{"compound": "Ta2InC", "space_group": "R3m", "method": "DFT-HSE06", "volume per atom [Å³/atom]": 15.4}